First-principles data

With optB88-vdW//r2SCAN+rVV10, we obtain for HfCl4 adsorbed on hydroxylated wurtzite ZnO(0001), with 5.6 bridging OH per nm² (1.08 nm² cell) (remark: not checked against measurements; includes a rearrangement of the surface; the polar slab has an unscreened field) an E<sub>ads</sub> of the molecule (negative = bound) of -3.55 eV.

With r2SCAN meta-GGA, we obtain for the 24 Ga atoms in amorphous InGaZnO4 (defect-free, quenched sample 5) (remark: not checked against measurements; a learned potential made the glass) an initial-state σ(ΔE<sub>B</sub>) of Ga 1s across atoms of 0.24 eV, a lowest Ga 1s core-electron binding energy (CEBE) shift from the site average in the initial-state picture of -0.46 eV and a max. initial-state Ga 1s BE shift (vs. the mean of these Ga atoms) of 0.43 eV.